α-cristobalite SiO2(101) with a single-silanol density of 4.9 nm⁻², reaction Y-O-H* + TiCl4 → Y-O-TiCl3* + HCl (next cycle's ligand exchange; following O-H* + YCp3 → O-Y(C5H5)2* + CpH and then O-Y(C5H5)2* + H2O → O-Y(C5H5)(OH)* + CpH and then O-Y(C5H5)(OH)* + H2O → O-Y(OH)2* + CpH; the grafted Y is bonded to three O and one OH of the surface), 1.63 nm² cell | r2SCAN+rVV10 (remark: a surface group had already gained or lost an atom, unlike in the equation; the starting fragment isn't quite the equation's) | ZPE correction to the activation energy relative to the adsorbed state: -0.12 eV | ZPE correction to the TS energy (relative to separated reactants): -0.06 eV | zero-point correction to the adsorption energy of the unreacted molecule: 0.06 eV | zero-point vibrational energy (ZPVE) correction to the energy of reaction, from separated reactants to separated products: -0.07 eV